formula; symmetry; system; method; remark; result
CaPbH4; P-6m2; -; PET-MAD-S 1.6 (machine-learned potential); doubtful: it relaxed to a cell whose proportions differ from the given one's by over 8%; energy of formation 0.01 eV/atom
ordered Mg0.5Cd0.25Zn0.25O; P4/mmm; -1% equibiaxial strain in (100); WC; -; volume 10.5 Å³/atom
Ga5InN6; P4/mmm; -; DFT (r2SCAN); doubtful: the gap is so narrow that the bands may be crossed or inverted; computed smallest direct gap 1.450 eV
ordered Sn1.25Si0.75C; Pm; -; PET-OMat-S (machine-learned potential); -; bulk modulus 86 GPa
KNdTe2; R-3m; -; hybrid DFT (HSE06); -; largest spin moment on one atom 2.878 μB
Ta3Hg; Pm-3m; -; RPBE; -; "density of states within about 0.2 eV of the Fermi level 1.275 states/eV per atom; mean Fermi velocity 3.577 10⁵ m/s"
PbZrO3; P4mm; +2% biaxial strain in the (001) plane; PET-MAD-S 1.6 (machine-learned potential); -; "energy relative to the unstrained cell 8.433 meV/atom; mean in-plane stress, positive in tension 4.572 GPa"
ordered Ga0.5Al0.5N; R3m; +3% (11-20) biaxial strain, out-of-plane dimension fixed; PET-MAD-S 1.6 (machine-learned potential); -; "energy relative to the unstrained cell 28.69 meV/atom; mean in-plane stress, positive in tension 13.27 GPa"
Pb2HfSnO6; P4/mmm; -; DFT (PBEsol); doubtful; hole mass (harmonic mean over directions) 1.636 m_e
TiMoSe2Te2; P-6m2; -; PBE+D3(BJ); -; density of states within about 0.2 eV of the Fermi level 0.510 states/eV per atom
Fe2IrGa; Fm-3m; -; DFT (PBEsol); -; energy of formation -0.01 eV/atom
Cr2Ni12P7; P-6; -; DFT (PBE); -; net moment 0.19 μB/atom